SrPt(BO3)2 (R-3, #148) by DFT (r2SCAN) => r2SCAN gap without SOC 2.71 eV
YTiS3 (Pnma, #62) by DFT (r2SCAN) => per-atom electron population of the occupied Y(4d) states 1.8, per-atom electron population of the occupied Ti(3d) states 2.7, Ti 3d-band center vs. E_F (occupied states) -3.03 eV, per-atom electron population of the occupied S(3p) states 4.7, S 3p-band center vs. E_F (occupied states) -3.85 eV
Li2NiP4O12 (Cc, #9) by r2SCAN+U => calculated E_g 5.0 eV
C4H7NO2S (P212121) by r2SCAN+rVV10 => per-atom electron population of the occupied N(2p) states 3.6, N 2p-band center vs. VBM (occupied states) -7.24 eV, per-atom electron population of the occupied S(3p) states 4.0, S 3p-band center vs. VBM (occupied states) -2.17 eV
ScZr3In4 (P4/mmm) by DFT (r2SCAN) => V_zz(Sc) 1.05 ×10²¹ V/m², (V_xx − V_yy)/V_zz at the Sc site 0.00, modulus of the scandium nuclear quadrupole coupling e²Qq/h 5.59 MHz, highest nuclear quadrupole resonance frequency of scandium 1.20 MHz
La8CSe4S3 (R-3m, #166) by r2SCAN+rVV10 => real part of the dielectric constant at a wavelength of 633 nm -0.39, imaginary relative permittivity (2nk) at 633 nm 3.1
TaSn (P213, #198) by DFT (r2SCAN) => average Bader volume per Ta atom 17.8 Å^3, average Bader volume per Sn atom 22.0 Å^3
LaMgSi2 (I41/amd, #141) by DFT (r2SCAN) => C11 139 GPa, C12 40.7 GPa, C13 34.4 GPa, C33 178 GPa, C44 56.2 GPa, C66 63.2 GPa
Tl3Cr2Cl7 (I4/mmm) by hybrid DFT (HSE06) => calculated band gap in one spin channel 5.04 eV
gallium oxide (Ga2O3) (R-3, #148) by DFT (r2SCAN) => C11 398 GPa, C12 162 GPa, C13 91.5 GPa, C33 276 GPa, C44 67.0 GPa, C14 4.5 GPa
BaSrAuIn (Amm2, #38) by DFT (r2SCAN) => modulus of the strontium nuclear quadrupole coupling e²Qq/h 36.2 MHz, highest nuclear quadrupole resonance frequency of strontium 5.97 MHz, V_zz(In) 8.07 ×10²¹ V/m², (V_xx − V_yy)/V_zz at the In site 0.85, modulus of the indium nuclear quadrupole coupling e²Qq/h 151 MHz, highest nuclear quadrupole resonance frequency of indium 23.6 MHz
Li4MnGeO6 (C2, #5) by r2SCAN+U => formation energy per atom -2.2 eV/atom